r²SCAN gives hexagonal intermetallic Hf2MnAl3 [P63/mmc, no. 194] a plasma frequency of 1.75 eV, a v_F,rms of 2.12 ×10⁵ m/s, a ρ_0 × λ of 37.0 ×10⁻¹⁶ Ω m², a minimum unscreened plasma frequency of 1.56 eV, a Drude plasma energy (maximum over directions) of 2.09 eV and a ρ_0λ along the best axis of 27.0 ×10⁻¹⁶ Ω m².

r²SCAN predicts that monoclinic intermetallic TiPd3Pt6 [P21/m, no. 11] has a plasma frequency of 3.22 eV, a v_F,rms of 2.37 ×10⁵ m/s, a ρ_0 × λ of 13.1 ×10⁻¹⁶ Ω m², a minimum unscreened plasma frequency of 2.75 eV, a Drude plasma energy (maximum over directions) of 3.59 eV and a ρ_0λ along the best axis of 10.4 ×10⁻¹⁶ Ω m².

r²SCAN predicts that Li2CaSi [Pmmn] has a plasma frequency of 1.33 eV, a v_F,rms of 3.53 ×10⁵ m/s, a ρ_0 × λ of 105 ×10⁻¹⁶ Ω m², a minimum unscreened plasma frequency of 1.11 eV, a Drude plasma energy (maximum over directions) of 1.55 eV and a ρ_0λ along the best axis of 68.8 ×10⁻¹⁶ Ω m².

r²SCAN gives orthorhombic intermetallic CrAl6 [Cmcm, no. 63] a plasma frequency of 2.10 eV, a v_F,rms of 2.52 ×10⁵ m/s, a ρ_0 × λ of 32.1 ×10⁻¹⁶ Ω m², a minimum unscreened plasma frequency of 1.81 eV, a Drude plasma energy (maximum over directions) of 2.44 eV and a ρ_0λ along the best axis of 25.2 ×10⁻¹⁶ Ω m².

r²SCAN predicts that orthorhombic intermetallic ScCo6Ga5 [Cmmm, no. 65] has a plasma frequency of 3.52 eV, a v_F,rms of 4.37 ×10⁵ m/s, a ρ_0 × λ of 18.3 ×10⁻¹⁶ Ω m², a minimum unscreened plasma frequency of 2.36 eV, a Drude plasma energy (maximum over directions) of 4.24 eV and a ρ_0λ along the best axis of 12.8 ×10⁻¹⁶ Ω m².

r²SCAN+rVV10 predicts that monoclinic silver chloride Ag3Cl8 [C2/m, no. 12] has a plasma frequency of 0.29 eV, a v_F,rms of 1.11 ×10⁵ m/s, a ρ_0 × λ of 696 ×10⁻¹⁶ Ω m², a minimum unscreened plasma frequency of 0.19 eV, a Drude plasma energy (maximum over directions) of 0.36 eV and a ρ_0λ along the best axis of 484 ×10⁻¹⁶ Ω m².

r²SCAN gives orthorhombic intermetallic TiFeAl [Cmcm, no. 63] a plasma frequency of 3.76 eV, a v_F,rms of 3.52 ×10⁵ m/s, a ρ_0 × λ of 13.4 ×10⁻¹⁶ Ω m², a minimum unscreened plasma frequency of 3.40 eV, a Drude plasma energy (maximum over directions) of 4.13 eV and a ρ_0λ along the best axis of 10.8 ×10⁻¹⁶ Ω m².

r²SCAN gives tetragonal intermetallic YTa2Ga4 [I4/mmm, no. 139] a plasma frequency of 3.65 eV, a v_F,rms of 5.07 ×10⁵ m/s, a ρ_0 × λ of 19.7 ×10⁻¹⁶ Ω m², a minimum unscreened plasma frequency of 3.37 eV, a Drude plasma energy (maximum over directions) of 4.14 eV and a ρ_0λ along the best axis of 16.5 ×10⁻¹⁶ Ω m².

r²SCAN+rVV10 gives Cs2YPaSe4 [P2/m] a plasma frequency of 0.77 eV, a v_F,rms of 1.14 ×10⁵ m/s, a ρ_0 × λ of 140 ×10⁻¹⁶ Ω m², a minimum unscreened plasma frequency of 0.35 eV, a Drude plasma energy (maximum over directions) of 1.00 eV and a ρ_0λ along the best axis of 86.9 ×10⁻¹⁶ Ω m².

r²SCAN gives tetragonal scandium platinum gallium silicide Sc2Pt4GaSi3 [P-4m2, no. 115] a plasma frequency of 4.10 eV, a v_F,rms of 4.70 ×10⁵ m/s, a ρ_0 × λ of 14.9 ×10⁻¹⁶ Ω m², a minimum unscreened plasma frequency of 4.10 eV, a Drude plasma energy (maximum over directions) of 4.12 eV and a ρ_0λ along the best axis of 14.3 ×10⁻¹⁶ Ω m².

r²SCAN predicts that monoclinic Zr2Fe5SiB2 [Pm, no. 6] has a plasma frequency of 1.84 eV, a v_F,rms of 2.02 ×10⁵ m/s, a ρ_0 × λ of 36.0 ×10⁻¹⁶ Ω m², a minimum unscreened plasma frequency of 1.05 eV, a Drude plasma energy (maximum over directions) of 2.64 eV and a ρ_0λ along the best axis of 20.1 ×10⁻¹⁶ Ω m².

r²SCAN gives cubic intermetallic ScIrGa3 [Pm-3m, no. 221] a plasma frequency of 2.94 eV, a v_F,rms of 3.85 ×10⁵ m/s and a ρ_0 × λ of 23.1 ×10⁻¹⁶ Ω m².

r²SCAN gives monoclinic intermetallic YAu4Ga [P2/m, no. 10] a plasma frequency of 5.28 eV, a v_F,rms of 7.66 ×10⁵ m/s, a ρ_0 × λ of 14.6 ×10⁻¹⁶ Ω m², a minimum unscreened plasma frequency of 4.73 eV, a Drude plasma energy (maximum over directions) of 5.75 eV and a ρ_0λ along the best axis of 12.3 ×10⁻¹⁶ Ω m².

r²SCAN predicts that Ca8IrPd2 [Cm] has a plasma frequency of 2.32 eV, a v_F,rms of 3.39 ×10⁵ m/s, a ρ_0 × λ of 33.1 ×10⁻¹⁶ Ω m², a minimum unscreened plasma frequency of 2.08 eV, a Drude plasma energy (maximum over directions) of 2.56 eV and a ρ_0λ along the best axis of 27.6 ×10⁻¹⁶ Ω m².

r²SCAN predicts that orthorhombic intermetallic PtZn2Al [Pmmn, no. 59] has a plasma frequency of 6.50 eV, a v_F,rms of 9.71 ×10⁵ m/s, a ρ_0 × λ of 11.7 ×10⁻¹⁶ Ω m², a minimum unscreened plasma frequency of 5.59 eV, a Drude plasma energy (maximum over directions) of 7.35 eV and a ρ_0λ along the best axis of 9.66 ×10⁻¹⁶ Ω m².

r²SCAN predicts that orthorhombic intermetallic NiRhCu6 [Amm2, no. 38] has a plasma frequency of 4.03 eV, a v_F,rms of 3.86 ×10⁵ m/s, a ρ_0 × λ of 12.9 ×10⁻¹⁶ Ω m², a minimum unscreened plasma frequency of 3.20 eV, a Drude plasma energy (maximum over directions) of 4.56 eV and a ρ_0λ along the best axis of 10.9 ×10⁻¹⁶ Ω m².